Simulation summary

isolated Te⁰–Pb⁰ atom pair, spin treatment: unrestricted, state: lowest found / scalar-relativistic r²SCAN / twice the total spin projection (2S_z) at 0.4 Å: 4 / twice the total spin projection (2S_z) at 0.45 Å: 2 / twice the total spin projection (2S_z) at 0.5 Å: 0.00 / twice the total spin projection (2S_z) at 0.6 Å: 4 / twice the total spin projection (2S_z) at 0.7 Å: 2 / twice the total spin projection (2S_z) at 0.8 Å: 4
dissociative electron capture by Pt(O₂CH)₂ in the gas phase giving Pt(O₂CH) + O₂CH⁻ / PBE0-D3(BJ)//ωB97X-D3(BJ) (remark: not checked against measurements) / 0 K thermochemical threshold energy: 1.24 eV
ethylenediamine-assisted hydrolysis of the Si–Si bond in the silicon cluster model SiH₂(SiH₃)-SiH₃ in aqueous solution, 3 added explicit waters, c(etchant) = 1 mol/L, along the associative path / ωB97M-V/SMD//B3LYP-D4 (remark: this method missed its lab check) / ΔE‡_elec(gas) contribution to ΔG‡ (25 °C): 65.9 kJ mol⁻¹ / continuum solvation component of the Gibbs free energy barrier at 25 °C: -49.7 kJ mol⁻¹ / ZPE part of the Gibbs barrier (25 °C): 7.0 kJ mol⁻¹ / thermal enthalpy contribution to the Gibbs free energy of activation at 25 °C: 1.8 kJ mol⁻¹ / entropy term (-TΔS) of the free energy barrier at 25 °C: 46.8 kJ mol⁻¹
hexafluoroacetylacetone (enol) adsorbed on Si0.5Ge0.5(100), with OH on each dimer's Si and H on its Ge, on alternate sides of the row, coverage 0.82 per nm², reacted: 1 of its O on 1 Si, 1 of its C on 1 Ge, inserted into a surface bond, and in the surface 1 Ge-Si bond opened / HSE06-D3//r²SCAN+rVV10 (remark: not checked against measurements; one random arrangement of the alloy; other products may be lower) / reactive chemisorption energy, gas-phase reference (negative = exothermic): -1.29 eV
bare Ir(111), surface Ir atom (bonded to 9 Ir, and to S of the adsorbate; 0.1 Å above the adsorbate-free surface's top heavy atom; one of 3 alike) beside reacted SF4 (split into F3S (on Ir) and F (on Ir)), coverage 0.98 per nm² / r²SCAN on r²SCAN+rVV10 geometries (remark: other products may be lower) / Bader atomic charge q(Ir) in the electronic ground state: 0.00 e / Bader charge of Ir with the core hole (hole charge included): -0.16 e
beta-Ga2O3 in C2/m, vacancy of O next to a vacancy of O, on the O site with 3 Ga neighbours at a mean 1.91 Å and the O site with 3 Ga neighbours at a mean 1.87 Å, net spin 1 μB at charge +1 and 0 μB at charge 0, in a metastable form at charge 0 / r2SCAN (remark: one charge is never the lowest (negative U); such barriers missed their lab check, and real ones can be far lower) / classical electron trapping barrier from configuration-coordinate potential energy curves, defect charge +1 before capture: 0.04 eV / nonradiative electron capture barrier in the Marcus approximation, charge state +1 before capture: 0.04 eV
Rh in Fm3̄m, #225, {100}-microfaceted close-packed step (A step) on the (111) surface, one atomic layer in height, derived from (557) without reconstruction, steps separated by terraces of width 13.1 Å / LDA on rescaled PBEsol geometries (remark: the same calculation in r2SCAN+rVV10 missed its lab check) / step formation energy E_step per unit cell along the step: 595 meV / step line energy: 224.3 meV/Å
Mg/V co-substituted wurtzite AlN with cation-site fractions of 25% Mg and 12.5% V, zero stress, one Al₃₀Mg₁₂V₆N₄₈ special quasirandom structure (SQS) / r²SCAN+rVV10 (remark: the gap is narrow, which makes responses unsure) / mean Born effective charge of Al, ⊥ c: 2.69 e / mean Born dynamical charge of Al along [0001] or [001] (c axis): 2.78 e / mean Born effective charge of V, ⊥ c: 3.24 e / mean Born dynamical charge of V along [0001] or [001] (c axis): 3.89 e / mean Born effective charge of Mg, ⊥ c: 1.85 e / mean Born dynamical charge of Mg along [0001] or [001] (c axis): 2.09 e